Calculated properties

According to r2SCAN, Y2B5 in P21/c has a theoretical density of 4.41 g/cm3, a signed distance to the hull of all other phases (positive above) of -28 meV per atom, a cohesive energy of 6.27 eV/atom and a density of states at the Fermi level of 0.18 per eV per atom.

At the r2SCAN+U level, Ta4Ti4ZnCu5O24 in P222 shows a theoretical density of 6.76 g/cm3 and a signed distance to the hull of all other phases (positive above) of 17 meV per atom.